- one Se atom on an unsupported h-BN monolayer with a 21.8° misorientation tilt boundary of five- and seven-membered rings bearing B–B bonds, the relaxed defect's two sides differ, and one is called the upper: HSE06-D3(BJ) on r2SCAN+rVV10 geometries (remark: barely checked against measurements) binding energy (at its deepest site, against the free atom, positive if bound) 2.45 eV, energy relative to an adatom on the pristine sheet (at its deepest site) -1.97 eV
- Ca adatom on free-standing 1H-MoS$_2$ monolayer with a θ = 21.8° 5-7 tilt GB featuring Mo-Mo bonds: RPBE on r2SCAN+rVV10 geometries (remark: the same calculation in r2SCAN+rVV10 missed its lab check) binding energy (at its deepest site, against the free atom, positive if bound) 3.70 eV, energy relative to an adatom on the pristine sheet (at its deepest site) -2.95 eV
- single O atom on suspended graphene containing a hexavacancy (one C6 ring removed): r2SCAN+rVV10 (remark: barely checked against measurements; a lower site may be missing) binding energy (at its deepest site, against the free atom, positive if bound) 7.00 eV, energy relative to ½ O2 (at its deepest site) -4.20 eV, energy relative to an adatom on the pristine sheet (at its deepest site) -5.21 eV
- single H atom on free-standing graphene, divacancy with 4 rim C → N substitutions: r2SCAN+rVV10 (remark: barely checked against measurements) binding energy (at its deepest site, against the free atom, positive if bound) 3.96 eV, energy relative to ½ H2 (at its deepest site) -1.63 eV, energy relative to an adatom on the pristine sheet (at its deepest site) -3.11 eV
- lone strontium atom on a free-standing one-layer 1T-HfS$_2$ membrane with one missing S atom in the top face: r2SCAN+rVV10 (remark: this method missed its lab check) binding energy (at its deepest site, against the free atom, positive if bound) 3.57 eV, energy relative to bulk Sr (at its deepest site) -1.60 eV, energy relative to an adatom on the pristine sheet (at its deepest site) 0.10 eV
- Rh (Fm-3m), Al-N pair (Al on Rh's site and interstitial N), 108-site supercell: PBEsol on rescaled r2SCAN geometries (remark: not checked against measurements) binding energy (of the most stable configuration found, positive if they attract) 0.134 eV
- Mo (Im-3m), Mn-N pair (Mn on Mo's site and interstitial N), 108-site supercell: PBEsol on rescaled r2SCAN geometries (remark: not checked against measurements; the functionals find different magnetic states; the interaction reaches far, so further shells and periodic images may matter) binding energy (of the most stable configuration found, positive if they attract) 0.978 eV
- one Cd adatom on free-standing monolayer h-BN with a four-atom hole (one N and its three neighbours) whose 6 rim atoms are replaced by O: r2SCAN+rVV10 (remark: this method missed its lab check) binding energy (at its deepest site, against the free atom, positive if bound) 0.25 eV, energy relative to the free atom (at the transition state for passing through) 1.50 eV, energy relative to bulk Cd (at its deepest site) 1.07 eV, energy relative to bulk Cd (at the transition state for passing through) 2.83 eV, energy relative to an adatom on the pristine sheet (at its deepest site) -0.08 eV, energy relative to an adatom on the pristine sheet (at the transition state for passing through) 1.68 eV
- Cu (Fm-3m), Ru-Ti pair (Ru on Cu's site and Ti on Cu's site), 108-site supercell, 2.34 Å apart, on lattice sites 2.53 Å apart, sharing 4 host neighbours: r2SCAN meta-GGA (remark: this method missed its lab check on indium's pairs in Cu and Ag; the interaction reaches far, so further shells and periodic images may matter) binding energy (positive if they attract) 0.808 eV
- RuAl (Pm-3m), H-O pair (interstitial H and interstitial O), CsCl type structure, 108-site supercell, 2.65 Å apart, sharing 1 host neighbour, H beside 2 Ru and 2 Al, O beside 2 Al and 2 Ru: RPBE on rescaled r2SCAN geometries (remark: not checked against measurements) binding energy (positive if they attract) -0.032 eV
- Ir (iridium) (Fm$\bar{3}$m, no. 225), chlorine-oxygen complex with each atom occupying its own iridium vacancy in an off-centre position, 108-site supercell, 2.23 Å apart, on lattice sites 2.72 Å apart, sharing no host neighbours, Cl beside 4 Ir, O beside 2 Ir: r2SCAN meta-GGA (remark: this method missed its lab check on indium's pairs in Cu and Ag; may include binding to the vacancies beside the guests; the interaction reaches far, so further shells and periodic images may matter) binding energy (positive if they attract) 0.897 eV
- Al (aluminum) (Fm$\bar{3}$m, no. 225), Cu_Al + B_i defect complex, 108-site supercell, 4.41 Å apart, sharing 1 host neighbour, B beside 6 Al: PBEsol on rescaled r2SCAN geometries (remark: not checked against measurements; may not be converged with the k-mesh) binding energy (positive if they attract) 0.020 eV
- individual Sr atom on a free-standing 1H-MoTe$_2$ membrane with a single-atom Mo vacancy: RPBE on r2SCAN+rVV10 geometries (remark: the same calculation in r2SCAN+rVV10 missed its lab check) binding energy (at its deepest site, against the free atom, positive if bound) 3.06 eV, energy relative to the free atom (at the transition state for passing through) -0.90 eV, energy relative to an adatom on the pristine sheet (at its deepest site) -2.64 eV, energy relative to an adatom on the pristine sheet (at the transition state for passing through) -0.48 eV
- one Nb atom on free-standing pristine monolayer 1T-SnS2: rev-vdW-DF2 on r2SCAN+rVV10 geometries (remark: the same calculation in r2SCAN+rVV10 missed its lab check; may not be converged; a lower state that displaces an atom of the sheet isn't counted) binding energy (at its deepest site, against the free atom, positive if bound) 6.30 eV
- single Ca atom on S-deficient freestanding monolayer 1T-TiS$_2$, with a closest pair of S atoms removed from the top and bottom surfaces: RPBE on r2SCAN+rVV10 geometries (remark: the same calculation in r2SCAN+rVV10 missed its lab check; includes a lasting relaxation of the sheet; the empty opening is metastable) binding energy (at its deepest site, against the free atom, positive if bound) 3.74 eV, energy relative to an adatom on the pristine sheet (at its deepest site) 0.38 eV
- Ru (ruthenium metal) (P6$_3$/mmc, no. 194), Mn_Ru + O_i defect complex, 96-site supercell, 3.22 Å apart, sharing 2 host neighbours, O beside 4 Ru: r2SCAN meta-GGA (remark: not checked against measurements; the functionals find different magnetic states) binding energy (positive if they attract) -0.006 eV
- CuAl$_2$ (copper dialuminide) (I4/mcm, no. 140), Mn_Cu + H_i defect complex, θ phase structure, 96-site supercell: RPBE on rescaled r2SCAN geometries (remark: not checked against measurements; the functionals find different magnetic states; may not be converged with the k-mesh) binding energy (of the most stable configuration found, positive if they attract) 0.100 eV
- Nb (Im-3m), H-O pair (interstitial H and interstitial O), 108-site supercell, 2.16 Å apart, sharing 3 host neighbours, H beside 4 Nb, O beside 6 Nb: RPBE on rescaled r2SCAN geometries (remark: not checked against measurements) binding energy (positive if they attract) -0.386 eV
- one In atom on free-standing single-layer trigonal-prismatic (1H) MoS$_2$ with one top-face S vacancy, at 6% biaxial tensile strain: HSE06+rVV10 on r2SCAN+rVV10 geometries (remark: the same calculation in r2SCAN+rVV10 missed its lab check) binding energy (at its deepest site, against the free atom, positive if bound) 3.09 eV, energy relative to the free atom (at the transition state for passing through) -0.54 eV, energy relative to an adatom on the pristine sheet (at its deepest site) -0.52 eV, energy relative to an adatom on the pristine sheet (at the transition state for passing through) 2.03 eV
- single gold adatom on suspended monolayer HfSe$_2$ (1T polytype) without defects: HSE06+rVV10 on r2SCAN+rVV10 geometries (remark: the same calculation in r2SCAN+rVV10 missed its lab check; may not be converged) binding energy (at its deepest site, against the free atom, positive if bound) 1.43 eV
- single Zr adatom on suspended single-layer 1H-MoS$_2$ in which one vertical S pair is replaced by O: HSE06+rVV10 on r2SCAN+rVV10 geometries (remark: the same calculation in r2SCAN+rVV10 missed its lab check; a lower state that displaces an atom of the sheet isn't counted) binding energy (at its deepest site, against the free atom, positive if bound) 4.49 eV, energy relative to an adatom on the pristine sheet (at its deepest site) -1.36 eV
- single F atom on suspended graphene containing a hexavacancy (one C6 ring removed): rev-vdW-DF2 on r2SCAN+rVV10 geometries (remark: barely checked against measurements) binding energy (at its deepest site, against the free atom, positive if bound) 5.60 eV, energy relative to ½ F2 (at its deepest site) -4.43 eV, energy relative to an adatom on the pristine sheet (at its deepest site) -3.71 eV
- individual Pb atom on a free-standing 1H-MoS$_2$ monolayer in which O occupies one S site of the upper S plane: RPBE on r2SCAN+rVV10 geometries (remark: the same calculation in r2SCAN+rVV10 missed its lab check) binding energy (at its deepest site, against the free atom, positive if bound) 0.58 eV, energy relative to the free atom (at the transition state for passing through) 6.86 eV, energy relative to an adatom on the pristine sheet (at its deepest site) 0.01 eV, energy relative to an adatom on the pristine sheet (at the transition state for passing through) 7.45 eV
- isolated Zr atom on defective free-standing ML 1H-MoTe$_2$ (one V_Te, upper Te sublayer): r2SCAN+rVV10 (remark: this method missed its lab check) binding energy (at its deepest site, against the free atom, positive if bound) 6.86 eV, energy relative to the free atom (at the transition state for passing through) -2.61 eV, energy relative to bulk Zr (at its deepest site) -0.91 eV, energy relative to bulk Zr (at the transition state for passing through) 3.35 eV, energy relative to an adatom on the pristine sheet (at its deepest site) -4.62 eV, energy relative to an adatom on the pristine sheet (at the transition state for passing through) -0.36 eV
- Y adatom on freestanding 1H-MoS$_2$ (monolayer) with one Mo atom substituted by Re: r2SCAN+rVV10 (remark: this method missed its lab check; a lower state that displaces an atom of the sheet isn't counted) binding energy (at its deepest site, against the free atom, positive if bound) 3.26 eV, energy relative to bulk Y (at its deepest site) 1.08 eV, energy relative to an adatom on the pristine sheet (at its deepest site) -0.62 eV
- NiSi (nickel monosilicide) (Pnma, no. 62), Pt_Ni–N_Ni pair (with N off-center), MnP type structure, 96-site supercell, 3.44 Å apart, on lattice sites 2.65 Å apart, sharing no host neighbours, N beside 3 Si and 1 Ni: RPBE on rescaled r2SCAN geometries (remark: not checked against measurements; may include binding to the vacancy beside N) binding energy (positive if they attract) 0.309 eV
- Co (Fm-3m), Ti-C pair (Ti on Co's site and interstitial C), 108-site supercell: RPBE on rescaled r2SCAN geometries (remark: not checked against measurements) binding energy (of the most stable configuration found, positive if they attract) 0.127 eV
- individual Bi atom on a free-standing 1H-WS$_2$ monolayer in which O occupies one S site of the upper S plane: RPBE on r2SCAN+rVV10 geometries (remark: the same calculation in r2SCAN+rVV10 missed its lab check) binding energy (at its deepest site, against the free atom, positive if bound) -0.11 eV, energy relative to the free atom (at the transition state for passing through) 9.30 eV, energy relative to an adatom on the pristine sheet (at its deepest site) 0.03 eV, energy relative to an adatom on the pristine sheet (at the transition state for passing through) 9.23 eV
- single Nb atom on S-deficient freestanding monolayer 1T-TiS$_2$, with a closest pair of S atoms removed from the top and bottom surfaces: RPBE on r2SCAN+rVV10 geometries (remark: the same calculation in r2SCAN+rVV10 missed its lab check; includes a lasting relaxation of the sheet; the empty opening is metastable) binding energy (at its deepest site, against the free atom, positive if bound) 5.65 eV, energy relative to the free atom (at the transition state for passing through) -4.51 eV, energy relative to an adatom on the pristine sheet (at its deepest site) -0.22 eV, energy relative to an adatom on the pristine sheet (at the transition state for passing through) 0.92 eV
- Ga adatom on a free-standing 1H-MoTe$_2$ monolayer with a V_Te2 column vacancy (top and bottom Te of the same column missing): r2SCAN+rVV10 (remark: this method missed its lab check; at its deepest site the atom has taken the place of one Mo, which it pushed off) binding energy (at its deepest site, against the free atom, positive if bound) 3.06 eV, energy relative to bulk Ga (at its deepest site) -0.03 eV, energy relative to an adatom on the pristine sheet (at its deepest site) -1.67 eV
- single Nb atom on freestanding 1H-MoSe$_2$ monolayer with two adjacent Se column vacancies (four Se atoms missing): r2SCAN+rVV10 (remark: this method missed its lab check; at its deepest site the atom has taken the place of one Mo, which it pushed off) binding energy (at its deepest site, against the free atom, positive if bound) 6.52 eV, energy relative to bulk Nb (at its deepest site) 0.24 eV, energy relative to an adatom on the pristine sheet (at its deepest site) -4.33 eV
- one Al atom on free-standing monolayer 1T-SnS2 with two S vacancies, one in each face and as close as they can be: r2SCAN+rVV10 (remark: this method missed its lab check; a lower state that displaces an atom of the sheet isn't counted) binding energy (at its deepest site, against the free atom, positive if bound) 3.62 eV, energy relative to bulk Al (at its deepest site) 0.11 eV